First-principles data

| Compound | Case | Theory | Remark | Atomic s spin population ρs in the PAW sphere [electrons] | p-orbital spin population in the atom's PAW sphere [electrons] | d spin density integrated over the atom's PAW sphere [electrons] |
|---|---|---|---|---|---|---|
| a-InGaZnO4 obtained at a quenching rate of 3 K ps⁻¹ | Ga atom (neighbours O at 1.82, 1.87 and 1.90 Å; nearest metal Zn at 3.06 Å; 1.62 Å from the defect) with the most spin in its sphere at an O vacancy (charge +1; the missing O was bonded to 1 In, 1 Ga and 2 Zn; nearest metals Ga at 1.6 Å, In at 2.1 Å, Zn at 2.5 Å, Zn at 2.5 Å and Zn at 3.7 Å) | HSE06 on r2SCAN geometries | a learned potential made the glass; this form is never the stable one in HSE06 | 0.121 | 0.116 | 0.007 |